Computed values

zircon-type ZrSiO4, Cu_i diffusion, path: the lowest for long-range travel along one line, charge +2 by DFT (r2SCAN) (remark: the supercell may bias an open shell's anisotropy; not checked against measurements) => lowest principal value of the saddle's elastic dipole less the ground state's orientation average (positive if it expands the crystal) -0.4 eV, middle principal value of the saddle's elastic dipole less the ground state's orientation average (positive if it expands the crystal) 1.4 eV, highest principal value of the saddle's elastic dipole less the ground state's orientation average (positive if it expands the crystal) 1.8 eV
(101) surface of α-cristobalite SiO2 with 4.9 Q³ silanols/nm², band of the Si-O stretch of OH bonded to Si (mixed with the motion of the slab's own bonds; 2 modes per cell) at the reacting site after the step O-HfI3* + H2O → O-HfI2(OH)* + HI (earlier: HfI4 binds at O-H and loses I as HI), 1.6 nm² cell by r²SCAN+rVV10 (remark: such values missed their lab check in r2SCAN+rVV10; the product may have lower forms) => harmonic wavenumber (intensity-weighted mean) 979 cm-1, harmonic wavenumber with D in place of H 954 cm-1
cubic boron nitride, pair made of a vacant boron site and carbon substituting for boron, charge +1, spin 3/2, about Cs symmetry, nucleus: B with 4 N at 1.53 to 1.57 Å, 3.08 Å from the atom with the most spin, mean of 2 alike by hybrid DFT (HSE06) => net spin on the atom (in its Voronoi cell) -0.006 electrons, net s spin on the atom (in its PAW sphere) -0.004 electrons, net p spin on the atom (in its PAW sphere) -0.011 electrons
A-type lanthana, barium substituting for lanthanum by DD-RSH-CAM => distance from the Ba atom to its nearest neighbour, O (charge +2) 2.46 Å, displacement of the Ba atom from the lattice site (charge +2) 0.19 Å, distance from the Ba atom to its nearest neighbour, O (charge +1) 2.51 Å, displacement of the Ba atom from the lattice site (charge +1) 0.21 Å, distance from the Ba atom to its nearest neighbour, O (charge -1) 2.54 Å, displacement of the Ba atom from the lattice site (charge -1) 0.09 Å
gaseous MeCN, name: acetonitrile by binary-encounter-Bethe (BEB) theory on G0W0 levels//ωB97X-D3(BJ) (remark: not checked against measurements) => total electron-impact ionization cross section at 15 eV 0.414 Å², total electron-impact ionization cross section at 20 eV 1.66 Å², total electron-impact ionization cross section at 30 eV 3.74 Å², total electron-impact ionization cross section at 50 eV 5.63 Å², total electron-impact ionization cross section at 70 eV 6.13 Å², total electron-impact ionization cross section at 100 eV 6.09 Å²
amorphous multicomponent oxide with In, Ga and Zn cations in a mole ratio of 10:1:1, Ga atom (bonded to 4 O; 3.36 Å from the defect) at interstitial H (charge +1; as a hydroxyl; nearest metals In at 2.8 Å, Zn at 2.8 Å, In at 2.9 Å, Ga at 3.4 Å and In at 3.7 Å) by DFT (r2SCAN) (remark: not checked against measurements; a learned potential made the glass; includes a lasting rearrangement of the glass; without the cell's charged background, about 0.2 eV higher per unit of positive charge; with the core hole its sign may differ) => initial-state Ga 1s binding-energy shift (relative to its element's mean in the defect-free film) 0.04 eV, initial-state Ga 1s binding-energy shift (relative to the same atom without the defect) 0.16 eV
HZO (HfZrO4) (#7), gold substituting for hafnium, polar orthorhombic phase, Hf and Zr in alternate (001) planes, charge 0, spin 1/2, about C1 symmetry, nucleus: O with 1 Au at 2.04 Å, 2 Zr at 2.20 to 2.31 Å and 1 Hf at 2.29 Å, 2.85 Å from the atom with the most spin by r²SCAN on HSE06 geometries (remark: in a test radical the isotropic part was over 25% off the all-electron value) => isotropic ¹⁷O hyperfine coupling a -8.36 MHz, axial ¹⁷O hyperfine coupling b (A∥ = a + 2b) -4.56 MHz
anatase titania, Ca_i diffusion, path: the lowest for long-range travel, charge +2 by DFT (r2SCAN) (remark: a rival form or path lies close; not checked against measurements) => migration volume (positive if pressure raises the barrier) 3.6 Å³, slope of the migration barrier with tensile biaxial strain in the (001) plane -21 meV/%, slope of the migration barrier with tensile strain under uniaxial stress along [100] (minimum over orientations) -179 meV/%, slope of the migration barrier with tensile strain under uniaxial stress along [100] (maximum over orientations) 162 meV/%
interstitial hydrogen in amorphous indium hafnium oxide (In:Hf = 5:1) by DFT (r2SCAN) (remark: a learned potential made the glass; not checked against measurements; some of its traps are shallow in r2SCAN, and may ionise in a larger cell) => standard deviation over sites of the energy as a hydroxyl beside two trapped electrons less that as a hydride (charge -1) 0.43 eV
bare InAs(001)-β2(2×4), reaction Si2H6(g) → SiH3* + SiH3* (dissociative adsorption; SiH3 goes to the In atom and SiH3 to the As atom) at a threefold atom at the trench's edge and the dimer atom that it bears (bare In and bare As), 2.96 nm² cell by r²SCAN+rVV10 (remark: this method missed its lab check on barriers) => activation barrier (from the adsorbed state) 1.52 eV, transition-state energy (relative to the separated reactants) 0.95 eV, overall barrier (largest rise from any state to a later one) 1.52 eV
amorphous Ga-Zn oxide (Ga:Zn = 2:1), Ga atom (with a share of the trapped electrons; neighbours O at 1.85, 1.93 and 2.05 Å; nearest metal Zn at 2.54 Å; 1.77 Å from the defect) at an O vacancy holding one H (charge -1; as H on metal; the missing O was bonded to 2 Ga and 2 Zn; nearest metals Ga at 1.8 Å, Zn at 2.1 Å, Zn at 2.1 Å, Ga at 2.4 Å and Ga at 3.3 Å) by DFT (r2SCAN) (remark: such values missed their lab check; a learned potential made the glass; metals trap two of the electrons; includes a lasting rearrangement of the glass) => quadrupole coupling C_Q of ⁷¹Ga 29.2 MHz, field-gradient asymmetry η 0.81
otherwise hydrogen-terminated Si(110) surface, band of the twist of SiH2 bonded to C and Ge (mixed with the rock of CH3 bonded to Si; one mode per cell) at the reacting site after the step SiH3CH3(g) → SiH2CH3* + H* (at two bonded surface atoms (bare Ge and bare Ge)), 1.3 nm² cell by DFT (PBEsol) (remark: not checked against measurements; the product may have lower forms) => infrared intensity (per cell, field normal to the surface) 0.3 km/mol